{"formula": "CdSc2HfO6", "sg": "P-6m2", "xc": "SevenNet-0 (machine-learned potential)", "bulk modulus K [GPa]": 125}